DFT results

m-HfO2(-111) with surface hydroxyls present as bridging OH (2.3 nm⁻²) and terminal OH (2.3 nm⁻²), bis(ethylcyclopentadienyl)ruthenium adsorbed, 1.31 nm² surface unit cell
functional: r²SCAN+rVV10
change in the cell's dipole moment on adsorption (positive if its positive end points outward): 0.36 e Å
zero-point correction to the adsorption energy: 0.02 eV
harmonic entropy of adsorption (250 °C, 1 bar): -189 J/(mol K)

Ru(0001) (clean surface), reaction Hf(MeCp)2Me2 → C14H19Hf* + H* (by C-H scission; Hf(MeCp)2Me2 = dimethylbis(methylcyclopentadienyl)hafnium) at a full inhibitor layer of aniline (bound by aniline → C6H6N* + ½ H2; 1.9 per nm²), less one molecule per cell,, 10 Pa gas pressure, 1.57 nm² cell
functional: transition-state theory on r²SCAN+rVV10
remark: not checked against measurements; assumes that the H is carried off; with estimated vibrations
log10 of the net rate per site in s⁻¹, ignoring competing reactions (150 °C): 4.1
log10 of the net rate per site in s⁻¹, ignoring competing reactions (250 °C): 4.1
log10 of the net rate per site in s⁻¹, ignoring competing reactions (350 °C): 4.0

W(110) (clean surface), reaction [C2H3O2]* + WF6 → F* + [C2H3O2]WF5* at a full inhibitor layer of acetic acid (bound by AcOH → C2H3O2* + ½ H2; 7.4 per nm²), 1.48 nm² surface unit cell
functional: rev-vdW-DF2//r²SCAN+rVV10
remark: not checked against measurements
reaction energy (from the separated reactants to the adsorbed products): 0.50 eV

OH-terminated amorphous SiO2 (4.1 OH nm⁻²), SiH2I2 adsorbed on a full inhibitor layer of (dimethylamino)trimethylsilane (bound by SiMe3(NMe2) + H* → SiC3H9* + C2H7N; 2.8 per nm²), 1.45 nm² surface unit cell
functional: transition-state theory on optB88-vdW//r²SCAN+rVV10
remark: not checked against measurements; one patch of a glass that a learned potential made; the slab has a lower form; with estimated vibrations
log10 of the rate constant of molecular desorption in s⁻¹ (250 °C): 12.7

bare TiN(100) slab, reaction [C7H6O]* + Ru(tmm)(CO)3 → [C7H6O]Ru(tmm)(CO)2* + CO (Ru(tmm)(CO)3 = tricarbonyl(trimethylenemethane)ruthenium) at a full inhibitor layer of benzaldehyde (bound by benzaldehyde → benzaldehyde*; 2.2 per nm²), less one molecule per cell,, 10 Pa gas pressure, 1.78 nm² cell
functional: transition-state theory on optB88-vdW//r²SCAN+rVV10
remark: not checked against measurements; from a constrained structure, not a true saddle; with estimated vibrations
Arrhenius activation energy of the reaction from the adsorbed state (250 °C): 1.50 eV
log10 of the rate constant of the reaction from the adsorbed state in s⁻¹ (250 °C): -1.3
log10 of the reaction probability per collision (250 °C): -10.4

bare Si-Co-Si-terminated CoSi2(111) surface, reaction MoCl5 → MoCl4* + Cl* at a full inhibitor layer of aniline (bound by aniline → C6H6N* + H*; 3.6 per nm²), less one molecule per cell,, 10 Pa gas pressure, 1.10 nm² cell
functional: transition-state theory on optB88-vdW//r²SCAN+rVV10
remark: not checked against measurements; from a constrained structure, not a true saddle; with estimated vibrations
Arrhenius activation energy of the reaction from the adsorbed state (400 °C): 0.70 eV
log10 of the rate constant of the reaction from the adsorbed state in s⁻¹ (400 °C): 8.0
log10 of the reverse rate constant in s⁻¹ (400 °C): 2.4
log10 of the reaction probability per collision (400 °C): 0.0

amorphous Si3N4 with surface densities of 4.3 NH2 and 4.3 NH per nm², reaction Mo(CO)6 → Mo(CO)5* + CO at a full inhibitor layer of octylphosphonic acid (bound by OctPO3H2 + NH2* → PC8H18O3* + NH3; 4.3 per nm²), 10 Pa gas pressure, 1.16 nm² cell
functional: transition-state theory on r²SCAN+rVV10
remark: not checked against measurements; from a constrained structure, not a true saddle; its edge-sharing tetrahedra may be unusually reactive; one patch of a glass that a learned potential made; other bonds change too; the slab has a lower form; with estimated vibrations
log10 of the prefactor of the reaction from the adsorbed state in s⁻¹ (250 °C): 12.2
log10 of the rate constant of the reaction from the adsorbed state in s⁻¹ (250 °C): -69.9

wurtzite-structure (B4) CoO(0001) with 5.7 bridging OH per nm², standing in for the native oxide of cobalt, reaction [C2H3O2]* + MoCl5 → Cl* + [C2H3O2]MoCl4* at a full inhibitor layer of acetic acid (bound by AcOH + OH* → C2H3O2* + H2O; 5.7 per nm²), 10 Pa gas pressure, 1.40 nm² cell
functional: transition-state theory on r²SCAN+rVV10
remark: not checked against measurements; from a constrained structure, not a true saddle; its electronic state is in doubt; other bonds change too; the top may be a constrained point on the way into the layer; with estimated vibrations
log10 of the reverse rate constant in s⁻¹ (400 °C): 3.9

Si0.5Ge0.5(100) surface with each dimer's Si bearing OH and its Ge bearing H, on alternate sides of the dimer row, reaction MoO2Cl2 → MoOCl2(H)* + O* (in which the surface's Si-Ge bond parts, with what it took from the surface in brackets) at a full inhibitor layer of (dimethylamino)trimethylsilane (bound by SiMe3(NMe2) + H* → SiC3H9* + C2H7N; 3.3 per nm²), less one molecule per cell,, 1.22 nm² surface unit cell
functional: HSE06-D3(BJ)//r²SCAN+rVV10
remark: not checked against measurements; one random arrangement of the alloy; other bonds change too
reaction energy (from the separated reactants to the adsorbed products): -1.36 eV

Si(100)-(2×1), with one H on each dimer atom, carrying the product of Mo(PhEt)2 → Mo(PhEt)* + PhEt (with further changes of bonds), reaction MoH2(PhEt)* + H2 → MoH2(H2)* + PhEt, 10 Pa gas pressure, 1.18 nm² cell
functional: transition-state theory on HSE06-D3(BJ)//r²SCAN+rVV10
remark: not checked against measurements; a lower path may exist; a structure isn't fully relaxed; the adsorbed product is no minimum; the precursor's own reaction is doubtful; the products lie above the transition state
log10 of the net rate per site in s⁻¹, ignoring competing reactions (150 °C): -25.4
log10 of the net rate per site in s⁻¹, ignoring competing reactions (250 °C): -18.9
log10 of the net rate per site in s⁻¹, ignoring competing reactions (350 °C): -14.5
log10 of the net rate per site in s⁻¹, ignoring competing reactions (450 °C): -11.3

bare Mo(110), MoF6 adsorbed on a full inhibitor layer of butanethiol (bound by BuSH → C4H9S* + ½ H2; 5.9 per nm²), 1.54 nm² cell
functional: rev-vdW-DF2//r²SCAN+rVV10
remark: not checked against measurements; the adsorbed precursor is ionized, so this holds only at about one per cell
molecular adsorption energy (negative if bound): -1.27 eV

Cu(111) (clean surface), reaction Ta(NtBu)(NMe2)3 → Ta(NtBu)(NMe2)2* + NMe2* (Ta(NtBu)(NMe2)3 = (tert-butylimido)tris(dimethylamido)tantalum), 10 Pa gas pressure, 1.48 nm² cell
functional: transition-state theory on r²SCAN+rVV10
remark: this method missed its lab check on sticking probabilities
log10 of the prefactor of the reaction from the adsorbed state in s⁻¹ (250 °C): 13.4
log10 of the rate constant of the reaction from the adsorbed state in s⁻¹ (250 °C): 7.4

Al2O3 (amorphous, 7.2 surface F per nm²), tetrakis(ethylmethylamido)hafnium adsorbed, 2.22 nm² surface unit cell
functional: transition-state theory on r²SCAN+rVV10
remark: not checked against measurements; includes a rearrangement of the surface; one patch of a glass that a learned potential made; the slab has a lower form
Arrhenius activation energy of molecular desorption (250 °C): 2.91 eV
log10 of the prefactor of molecular desorption in s⁻¹ (250 °C): 24.3
log10 of the rate constant of molecular desorption in s⁻¹ (150 °C): -10.4
log10 of the rate constant of molecular desorption in s⁻¹ (250 °C): -3.7
log10 of the rate constant of molecular desorption in s⁻¹ (350 °C): 0.8
log10 of the rate constant of molecular desorption in s⁻¹ (450 °C): 4.0

hydroxylated hexagonal La2O3(0001) slab with a surface OH concentration of 10.0 nm⁻², reaction [C6H6N]* + MoCl5 → Cl* + [C6H6N]MoCl4 at a full inhibitor layer of aniline (bound by aniline + OH* → C6H6N* + H2O; 3.3 per nm²), 1.20 nm² surface unit cell
functional: optB88-vdW//r²SCAN+rVV10
remark: not checked against measurements; from a constrained structure, not a true saddle; the constraint may raise the top; the slab has a lower form; the surface has many forms, and lower ones may exist
transition-state energy (relative to the separated reactants): -0.76 eV

amorphous MoO3 with 4.1 OH per nm² (a model of molybdenum's native oxide), bis(ethylcyclopentadienyl)ruthenium adsorbed on a full inhibitor layer of 3-hexyne (bound by hexyne + H* → C6H11*; 2.7 per nm²), 1.46 nm² cell
functional: optB88-vdW//r²SCAN+rVV10
remark: not checked against measurements; one patch of a glass that a learned potential made
molecular adsorption energy (negative if bound): -0.93 eV

clean c-TaN(100), distorted, HfCl4 adsorbed on a full inhibitor layer of pyridine (bound by pyridine → C5H4N* + ½ H2; 5.2 per nm²), less one molecule per cell,, 1.54 nm² surface unit cell
functional: rev-vdW-DF2//r²SCAN+rVV10
remark: not checked against measurements; its electronic state is in doubt; the ideal slab's distortion is peculiar to this cell
molecular adsorption energy (negative if bound): -1.75 eV

Pt(111) (clean surface), methoxo(methyl)bis(methylcyclopentadienyl)hafnium adsorbed, 1.07 nm² surface unit cell
functional: optB88-vdW//r²SCAN+rVV10
remark: not checked against measurements; its electronic state is in doubt
molecular adsorption energy (negative if bound): -1.90 eV